Calculated properties

AuTi2V (space group P4/mmm), cadmium incorporated on the gold sublattice (Cd(Au)), substituted fraction x = 1/8 by HSE06 -> near-Fermi-level density of states (DOS, window half-width ≈ 0.4 eV) 0.792 states/eV per atom
Ge2Pt3Si2 (space group P-1), antimony incorporated on the germanium sublattice (Sb(Ge)), substituted fraction x = 1/10 by PBEsol -> near-Fermi-level density of states (DOS, window half-width ≈ 0.4 eV) 0.300 states/eV per atom
Pd3Pt3Rh (space group R-3), neutral rhodium monovacancy (V(Rh)), 28-atom supercell by PBEsol -> near-Fermi-level density of states (DOS, window half-width ≈ 0.4 eV) 1.525 states/eV per atom
CrN4NbTi2 (space group R3m), neutral nitrogen monovacancy (V(N)) (next to 6 Ti), 32-atom supercell by r2SCAN -> near-Fermi-level density of states (DOS, window half-width ≈ 0.4 eV) 0.374 states/eV per atom, spin polarization near the Fermi level 5.96 %, maximum local spin moment 2.482 μ_B